RaPb2P2 (space group P-3m1, #164) | r2SCAN+rVV10 | calculated energy gap: 0.32 eV
GeSi5 (space group C222) | Tersoff (force field) | cell volume per atom: 20.4 A^3/atom
MgGeTeO6 (space group P312, #149) | HSE06 | density: 5.487 g/cm3 | mean nearest-neighbour distance: 1.925 Å | lattice parameter a: 4.956 Å | unit-cell edge length c: 4.560 Å | mean bond length between the Mg site and its 6 nearest neighbours: 2.164 Å
Y4Co4InGa (space group C2, #5), spin-restricted | rMS-RPBEl (remark: doubtful: it includes the strain energy of another functional's geometry) | ΔE vs. the FM-initialized calculation: 47.52 meV per Co atom
Ga4AlN3As2 (space group Cm, #8), in the In4AlN3As2 lattice | PBEsol (remark: doubtful: a control may not isolate what it is meant to, or may not be quite as described) | DOS within ~0.2 eV of E_F: 0.108 states/eV per atom
Nb4Ni3PtSi8 (space group I-42m, #121) | r2SCAN | cell volume per atom: 14.1 A^3/atom
Cr3WB4 (space group Pc, #7), biaxially strained by +2.4% in the (001) plane | MGGAC | DOS within ~0.4 eV of E_F: 0.563 states/eV per atom
Sn3Zr2SSe9 (space group P3m1, #156), +3% uniaxial deformation along [11-20] | r2SCAN+D3(BJ) | calculated energy gap: 0.52 eV
Ca8Te3SeH8 (space group C2/m, #12) | SevenNet-0 (machine-learned potential) | ΔH_f: -1.06 eV atom⁻¹
TiNiAl6 (space group C2, #5), uniaxial strain ∥ [100]: -2.4%, transverse dimensions constant | HSEsol | DOS within ~0.4 eV of E_F: 0.279 states/eV per atom | strain energy per atom: 5.547 meV atom⁻¹ | applied uniaxial stress (σ > 0 for tension): -5.311 GPa
Pd3Au3In2 (space group Pmmm), -1.5% uniaxial strain along [001], other dimensions held | r2SCAN (remark: doubtful: the k-mesh, or the interpolation on it, may be too coarse) | DOS within ~0.2 eV of E_F: 0.356 states/eV per atom
Ag12In3Au (space group Fmm2, #42) | HSE06 | cell volume per atom: 18.4 A^3/atom